Computed values

| formula | symmetry | case | functional | remark | formation energy per atom [eV atom⁻¹] |
|---|---|---|---|---|---|
| Mo2AsP | Pmc21 | - | WC | - | -0.45 |
| Hf2ZrIr9 | P4/mmm | - | PBEsol | - | -0.76 |
| Sc3In2AlN6 | Amm2 | - | AM05 | doubtful: it includes the strain energy of another functional's geometry | -1.20 |
| NbSe5 | Cmcm | free-standing 2D crystal, 1-layer-thick film | r2SCAN+D3(BJ) | - | -0.40 |
| NbRu3 | I4/mmm | - | optB88-vdW | doubtful: it includes the strain energy of another functional's geometry | -0.07 |
| ZrFe4SiGe | Cmmm | - | HSE06 | doubtful | -0.31 |
| Au3Sn2Bi2 | C2/m | - | r2SCAN+SOC | doubtful: it includes the strain energy of another functional's geometry | -0.06 |
| Ga2B4AsSb5 | Pmm2 | - | PET-OMAD-S (machine-learned potential) | - | 0.27 |
| Zr2Ti2SiGe3Te4 | Fmm2 | - | PBEsol | - | -0.75 |
| Y3GaCu4O8 | C2/m | - | SOGGA11 | doubtful: it includes the strain energy of another functional's geometry | -1.69 |
| MgHfSb | P4/nmm | - | PBEsol+SOC | doubtful: it includes the strain energy of another functional's geometry | -0.46 |
| Mg5HfAu6 | C2/m | - | LDA | doubtful: it includes the strain energy of another functional's geometry | -0.60 |
| Hf2ZrC2N | P-3m1 | - | PET-OMat-S (machine-learned potential) | - | -1.31 |
| TiIr3 | P63/mmc | - | PBEsol | - | -0.67 |
| RbAgS3 | C2/c | - | PET-OMat-S (machine-learned potential) | - | -0.43 |
| ordered Sn0.4Ge0.2Si0.4 | C2/m | - | HSE06 | doubtful: it includes the strain energy of another functional's geometry | 0.11 |